First-principles data

Calculations on F_C in 4H-silicon carbide (4H host, defect with charge -1 and Cs point-group symmetry) with RPBE at r²SCAN's lattice yield a bond length F-Si (at the defect) of 1.658 Å.
With r²SCAN+rVV10, we obtain for an F atom (bonded to Si of the surface; accepting an H bond from F) of reacted XeF2 (split into Xe (with no bond to the surface), F (on Si) and HF (with H from the slab, with no bond to the surface)) on (111) face of silicon whose topmost atoms each carry a single hydrogen atom (0.87 nm⁻² coverage) (remark: other products may be lower) a bond length F-Si (to the surface) of 1.65 Å, a hydrogen-bond length from H to its acceptor (accepted from F) of 1.72 Å and a height above the adsorbate-free surface's top heavy atom of 1.6 Å.